Calculated properties

crystal & system & method & remark & integrated IR absorption intensity per cell, polarised along the surface normal [km/mol] \\
\hline
unpassivated Si(100) reconstructed into asymmetric dimers with p(2×2) periodicity & band of the antisymmetric C-H stretch of CH3 bonded to Si (6 modes per cell) at the reacting site after the step SiMe3(NMe2) → SiMe3* + NMe2*, in-plane cell area of 1.2 nm² & PBEsol & not checked against measurements; the product may have lower forms & 7.8 \\